Simulation summary

Within PBEsol+D3, Al₄Se₃SCl₄ in P3m1, no. 156 (remark: doubtful: it includes the strain energy of another functional's geometry) is found to have an AlSCl–AlSeCl mixing energy (P3m1 endmembers as reference) of 1.871 meV per atom.